DFT results

Formula; Symmetry; Case; Functional; Remark; Result
amorphous InGaZnO4 with 6.9 OH per nm²; -; "Si atom (in SiH2; bonded to 2 H, and to 2 O of the surface) of reacted SiH2I2 (split into SiH2 (on O), I (on Zn) and I (on In)), coverage 0.86 per nm²"; PBEsol ΔSCF on r2SCAN+rVV10 geometries; "not checked against measurements; one small patch, and a learned potential made the glass; the surface is metastable, as it has a lower form; other products may be lower"; core-level Si 2p3/2 binding-energy shift (relative to Si bonded to 2 H and 2 I in gaseous SiH2I2) -2.21 eV
amorphous SiO2 surface with 4.1 OH nm⁻²; -; "etch step (*O)SiF3 + HF(g) → *OH + SiF4(g) (HF breaking the last Si-O back bond; once the site has reacted with 1 HF), initial Si site coordination: 3 F at 1.56/1.57/1.57 Å + 1 O at 1.59 Å, A_cell = 1.45 nm²"; ωB97M-V//r2SCAN+rVV10; "not checked against measurements; one patch of a glass that a learned potential made; one site of one small amorphous model; the surface is metastable, as it has a lower form"; "adsorption energy before reaction (negative if bound) -0.68 eV; reaction energy (from the separated reactants to the separated products) 0.00 eV; reaction energy (from the separated reactants to the separated products, at the best site found) -0.12 eV; reaction energy (from the separated reactants to the adsorbed products, before desorption) -0.37 eV; desorption energy of the gaseous product 0.37 eV"
AlBr* → Al* + Br* on Al-terminated Al3Ti(110); -; -; harmonic transition-state theory on optB88-vdW//rev-vdW-DF2; the same calculation in rev-vdW-DF2 missed its lab check on barriers; "log10 of the forward rate constant in s⁻¹ (200 °C) 6.1; log10 of the forward rate constant in s⁻¹ (300 °C) 7.2; log10 of the forward rate constant in s⁻¹ (400 °C) 8.0; log10 of the backward rate constant in s⁻¹ (300 °C, per site at unit coverages) 9.0; log10 of the reaction probability per collision from the gas (300 °C) 0.0"
gaseous Ru(CO)2(PH3)⁺; -; doublet, cation of: dicarbonyl(phosphine)ruthenium; ωB97X-D3(BJ); -; Hirshfeld spin population on the phosphine ligand 0.01
3C-SiC; -; interstitial Ar atom; r²SCAN; -; "Bader charge of the Ar atom (defect charge +2) -0.12 e; Bader charge of the Ar atom (defect charge +1) -0.11 e; Bader charge of the Ar atom (defect charge 0) -0.11 e"
supported Pd_2 cluster on a single layer of WSe2; -; lowest-energy structure found, unreacted with the surface; PBEsol; the same calculation in r2SCAN+rVV10 missed its lab check; "binding energy per atom against isolated adatoms (positive if bound) 0.06 eV; energy to detach one atom as an isolated adatom 0.11 eV; energy per atom relative to the bulk metal 2.00 eV; binding energy per atom against free atoms (positive if bound) 2.45 eV"
o-HfO2; Pca21; F-for-O substitution, charge 0, spin 1/2, on the O site with 3 Hf at a mean 2.10 Å, about C1 symmetry, nucleus: O with 3 Hf at 2.03 to 2.17 Å, 2.17 Å from the atom with the most spin; PBEsol on HSE06 geometries; "this charge is never the stable one; the electron may be partly the host's own"; "isotropic ¹⁷O hyperfine coupling a -10.1 MHz; axial ¹⁷O hyperfine coupling b (A∥ = a + 2b) -4.78 MHz; quadrupole coupling eQVzz/h of ¹⁷O 1.60 MHz; net spin on the atom (in its Voronoi cell) 0.064 electrons"
single Pt atom on freestanding 1H-MoSe2 monolayer with an Se divacancy formed by removing the top and bottom Se atoms of one column; -; transition state for permeation through the layer; r2SCAN+rVV10; "the spin state depends on the k-mesh; the top is a crossing of two electronic states"; "Hirshfeld moment of Pt 0.00 μB; net spin moment 0 μB"
near-interface Ge dangling bond with two Si and one Ge back-bonds at SiO2 on strain-relaxed Si0.5Ge0.5(001); -; 0.9 Å into the Si0.5Ge0.5 from interface 1, total charge 0, reaction: Ge• + H2 → Ge-H + H; HISS; "one path at one site in one model; the released atom ends up bonded, not free; the same calculation in HSE06 missed its lab check"; "forward barrier 1.35 eV; reverse barrier 1.26 eV; reaction energy (final less initial state) 0.09 eV"
the reaction Al(CH3)2Cl* → Al(CH3)2* + Cl* on Al-terminated θ-CuAl2(001) precovered with 6.8 CH3 per nm²; -; 1.46 nm² cell; optB88-vdW//rev-vdW-DF2; "this method puts whole depositions too far uphill; the surface itself rearranges; the layer rearranges into a higher form than its reference, and a lower one may exist"; reaction energy (each species adsorbed separately) 0.70 eV
Si-doped m-ZrO2 (P21/c), 3.12 cat% Si; -; 0 GPa, Zr31SiO64 quasirandom supercell, single configuration; r2SCAN+rVV10; -; "mean Born effective charge of Si 4.33 e; mean Born effective charge of Zr 5.28 e; mean Born effective charge of O -2.62 e"
Ni2 adsorbed on single-layer 1T-HfS2; -; lowest-energy structure found, unreacted with the surface; HSE06+D3(BJ)//r2SCAN+rVV10; the same calculation in r2SCAN+rVV10 missed its lab check; "binding energy per atom against isolated adatoms (positive if bound) -0.44 eV; energy to detach one atom as an isolated adatom -0.88 eV; binding energy per atom against free atoms (positive if bound) 2.91 eV"
gaseous MoCpBr; -; name: bromo(cyclopentadienyl)molybdenum; ωB97M-V without VV10//ωB97X-D3(BJ); not checked against measurements; mean static electronic polarizability 16.5 Å³
[Ru(H2O)6]³⁺(aq) + C4H4O5²⁻(aq) ⇌ [Ru(C4H4O5)(H2O)4]⁺(aq) + 2 H2O; -; ligand, in any protonation state: L-malate; r2SCAN-D4/SMD//B3LYP-D4 with 12 explicit outer waters; "the same calculation in ωB97M-V/SMD missed its lab check; the method's mean absolute error on like measurements is 1.9 log units"; log10 of the binding constant at 25 °C 14.0
GaAs; F-43m; ordered C-for-Ga substitution (1 per 8 Ga sites), charge-neutral Ga7CAs8 cell with F-43m symmetry, under [111] uniaxial tensile stress, remaining stresses zero; r²SCAN; "the structure may change to another form before the highest stress; run without spin, though a magnetic state lies lower at the highest stress"; "volume change (at 11.6% tensile strain) 7.9 %; volume change (at 11.9% tensile strain) 8.2 %; volume change (at 12.5% tensile strain) 8.8 %; volume change (at 15% tensile strain) 11.1 %; volume change (at 17.5% tensile strain) 13.4 %; volume change (at 20% tensile strain) 15.7 %"
orthorhombic PdSi; Pnma; interstitial Cl atom; RPBE + defect scattering theory; "not checked against measurements; a host atom left its site as it relaxed"; residual resistivity in the dilute limit (averaged over directions) 64.3 μΩ cm per at.%
hexagonal GaN; -; complex formed by a Ga monovacancy and a Mg-for-Ga substitution, lowest-energy structure on the migration pathway; PBEsol; "the pair may not be bound; a rival form or path lies close; not checked against measurements"; "relaxation volume (charge -4, Fermi level at the valence band top) 8.4 Å³; relaxation volume (charge -4, Fermi level at the conduction band bottom) -14.0 Å³"
an isolated pair of neutral Ne and Au atoms; -; lowest electronic state found, spin-unrestricted; scalar-relativistic r2SCAN; -; "net number of unpaired spins (1.2 Å apart) 1; net number of unpaired spins (1.3 Å apart) 1; net number of unpaired spins (1.4 Å apart) 1; net number of unpaired spins (1.5 Å apart) 1; net number of unpaired spins (1.6 Å apart) 1; net number of unpaired spins (1.8 Å apart) 1"
coincidence interface of Rh(111) with N-terminated wurtzite AlN(000-1); -; commensurate 4:3 interface supercell, rotated 30°, AlN strained -0.1%/-0.1%; r²SCAN; an idealized interface; "shortest Rh-Al distance across the interface 2.76 Å; shortest Rh-N distance across the interface 2.16 Å"
the gas-phase reaction vtms → Si(CH2)(CH3)2 + C2H4; -; vtms: vinyltrimethylsilane, SiC5H12; transition-state theory on CCSD(T)//PBE0-D3(BJ) with Lindemann falloff; the same calculation in ωB97M-V missed its lab check on main-group rates; log10 of the rate constant in s⁻¹ (300 °C, in 100 Pa of N2) -19.5
TaH3⁺ + H + 2e⁻ channel in electron ionization of gaseous TaH4; -; -; B2GP-PLYP-D3(BJ)//ωB97X-D3(BJ); not checked against measurements; thermochemical threshold energy at 0 K 10.68 eV
amorphous In-Ga-Zn oxide (In:Ga:Zn = 4:2:3); -; "O atom (bonded to 2 In and 1 Ga; 2.78 Å from the defect) at an O vacancy holding one H (charge -1; as H on metal; the missing O was bonded to 3 In; nearest metals In at 1.7 Å, In at 2.1 Å, In at 2.3 Å, Ga at 3.0 Å and Zn at 3.1 Å)"; r²SCAN; "not checked against measurements; a learned potential made the glass; it may ionize in a larger cell; metals trap two of the electrons, and in HSE06 such forms are almost never as stable as charge +1; without the cell's charged background, about 0.2 eV higher per unit of positive charge; with the core hole its sign may differ"; "initial-state O 1s binding-energy shift (relative to its element's mean in the defect-free film) 0.06 eV; initial-state O 1s binding-energy shift (relative to the same atom without the defect) 0.46 eV"
loss of H⁺ from [VO2(OH)2]⁻ to give [VO3(OH)]²⁻ in aqueous solution; -; -; DLPNO-CCSD(T)/CBS//B3LYP-D4 plus ωB97M-V/SMD solvation with no outer waters and a literature proton hydration energy; "the same calculation in ωB97M-V/SMD missed its lab check; the method's mean absolute error on like measurements is 4.4 log units; a large T1 diagnostic"; pKa at 25 °C 16.7
the gas-phase dissociative ionization e⁻ + SiH3(OCH2CF3) → SiH3⁺ + OCH2CF3 + 2 e⁻; -; -; r2SCAN-D4//ωB97X-D3(BJ); not checked against measurements; thermochemical threshold energy at 0 K 12.74 eV